PET-OMAD-S (machine-learned potential) gives MoNiSi2 (P4/nmm) a volume of 12.8 Å³ per atom. HSE06 hybrid DFT predicts that Ga2AlBSb4 (P-42m) has an electron effective mass of 0.19 electron masses. SevenNet-0 (machine-learned potential) predicts that LaAg3Zn2 (P6/mmm) has a volume of 20.5 Å³ per atom. DFT (PBEsol) gives InCu (P63/mmc) (at 20 GPa) a calculated band gap of 0.00 eV.